Simulation summary

## diamond cubic Si [#227], zinc–bismuth defect pair (Zn(Si)–Bi(Si)), charge -1, atom: Bi with 3 Si at 2.62 Å and 1 Zn at 2.65 Å, part of the defect
r²SCAN ΔSCF results
remark: such values missed their lab check, which had only other elements; one k-point can split like atoms by about 0.3 eV; the frozen core may make Bi's shifts too large
ΔEB(Bi 4f) relative to Bi_Si (q = +1): -1.09 eV
initial-state component of the Bi 4f XPS chemical shift, referenced to bismuth substituting for silicon in the +1 charge state: -1.09 eV
Bi 4f XPS shift due to final-state effects (referenced to bismuth substituting for silicon in the +1 charge state): 0.00 eV